First-principles data

rev-vdW-DF2 predicts that ZnCTe2 (R3m) has an enthalpy of formation of 0.67 eV atom⁻¹.
PET-OMAD-S (machine-learned potential) predicts that Ga5P2As3 (Imm2) (-2% uniaxial strain along [010]) has a V/N of 21.4 Å³ per atom.
PBE gives IrPtCu (P3m1) a V/N of 14.2 Å³ per atom.
MACE-MPA-0 (machine-learned potential) gives YInN2 (R-3m) a Hill shear modulus of 71.46 GPa, a polycrystalline Young's modulus (Hill) of 183.0 GPa, an elastic stiffness coefficient c11 of 271.0 GPa, an elastic stiffness coefficient c12 of 99.22 GPa, an elastic stiffness coefficient c13 of 70.69 GPa and an elastic stiffness coefficient c33 of 235.2 GPa.
r2SCAN predicts that HfMoCN (P3m1) (-1.2% biaxial strain in the (0001) plane) has a strain perpendicular to the (0001) plane of 0.877 %.
PBEsol gives CrVO3 (R3c) ((0001) biaxial strain, ε = +1%) a strain perpendicular to the (0001) plane of -1.038 %.
PBEsol predicts that TaVMoO8 (Cm) (under 7.5 GPa pressure) has a conduction-band effective mass of 1.07 mₑ.
PBE0@PBE predicts that C5SnN8 (I-4) (under 3 GPa pressure) has a computed VBM–CBM gap of 2.87 eV.